Simulation summary

compound, space group, theory, result
columbite manganese niobate (211) surface, -, DFT (r2SCAN), surface formation energy 1.01 J/m2
alpha-quartz-type boron arsenate, -, TASK, calculated smallest vertical gap minus fundamental gap at the TASK level 0.08 eV
SrZn4, Cmcm, DFT (r2SCAN), calculated energy gap 0.00 eV
SnGeS4, #82, DFT (r2SCAN), bulk modulus K 19 GPa
Nb3Tc, Fm-3m, DFT (r2SCAN), atomic volume 16.8 Å³/atom
La5InSe4, #87, DFT-PBEsol, calculated energy gap 0.00 eV
NbRu, P4/mmm, "a learned potential, on slabs that it relaxed and DFT didn't", "average surface energy of the equilibrium crystal shape from slabs relaxed with a machine-learned potential rather than DFT 2.63 J/m2; fractional contribution of the dominant facet family to the Wulff surface area, using MLFF-relaxed rather than DFT-relaxed slabs 52.2 %; flatness of the Wulff construction from slabs optimized with a machine-learned interatomic potential and not with DFT 1.04; Wulff shape elongation (MLIP-relaxed slabs, no DFT relaxation) 1; ECS sphericity from MLFF-relaxed slabs without DFT relaxation 0.95"
MgCd2Se3, #44, an optimally tuned hybrid (PBE-based), tuned short-range Fock exchange fraction α 34.6 %; spatial spread of the Wannier orbital on which the hybrid functional is tuned 2.71 Å²